Computed values

| formula | symmetry | functional | remark | bulk over shear modulus | longitudinal sound speed [km/s] | transverse sound speed [km/s] | mean sound speed [km/s] | Debye temperature [K] | minimum lattice thermal conductivity [W/(m K)] |
|---|---|---|---|---|---|---|---|---|---|
| orthorhombic SnLa₃Si | Cmmm | r2SCAN meta-GGA | metallic, and in good metals electrons carry most of the heat | 1.76 | 3.95 | 2.25 | 2.50 | 236 | 0.47 |